First-principles data

| Formula | Symmetry | System | Theory | Remark | Result |
|---|---|---|---|---|---|
| MgRuSi2O6 | C2/m | - | r²SCAN | - | B_0 120 GPa |
| lithium titanium fluoride Li2TiF6 | P-31m | - | r²SCAN | - | formation energy from the elements -3.5 eV atom⁻¹ |
| vanadium rhenium phosphide VReP2 | P-3m1 | - | PBEsol | - | lowest zone-center optical phonon frequency (negative if imaginary) 176.2 cm-1 |
| SnSTe | P63mc | +2% uniaxial strain along [1-100], other dimensions held | r2SCAN+D3(BJ) | without LO-TO splitting | highest optical phonon frequency at Γ 282 cm-1 |